Computed values

compound & case & theory & remark & result \\
\hline
one Zr atom on free-standing graphene with a divacancy whose 4 rim atoms are replaced by N & where it lands & r2SCAN+rVV10 & - & Zr Bader charge 1.82 e; Hirshfeld-partitioned spin magnetization on Zr 0.88 Bohr magnetons; total spin magnetic moment 1 Bohr magnetons; d_min(Zr–N) 2.09 Å; d_min(Zr–C) 2.69 Å \\
interstitial H in amorphous In-Ga-Zn oxide (In:Ga:Zn = 2:2:1) & 168-atom sample no. 8 & HSE06 + transition-state theory with r2SCAN prefactors & a learned potential made the glass; the activation energy is too high, to judge by measurements & common logarithm of the defect's diffusion coefficient in cm² s⁻¹, charge state +1, 100 °C -18.4; common logarithm of the defect's diffusion coefficient in cm² s⁻¹, charge state +1, 200 °C -14.7; common logarithm of the defect's diffusion coefficient in cm² s⁻¹, charge state +1, 300 °C -12.2; common logarithm of the defect's diffusion coefficient in cm² s⁻¹, charge state +1, 400 °C -10.5 \\